First-principles data

We ran r²SCAN+rVV10 on F₂ on fluorinated β-phase Ga₂O₃(010) with terminal and bridging F densities of 2.9 and 8.7 nm⁻² (intact molecule, surface coverage 0.73 nm^-2) (remark: the surface is metastable, as it has a lower form; at best metastable, as a reacted form is lower in r2SCAN+rVV10) and found that its d_min(F_ads-Ga_surf) is 2.35 Å and its largest change in F-F bond length on adsorption is 0.041 Å.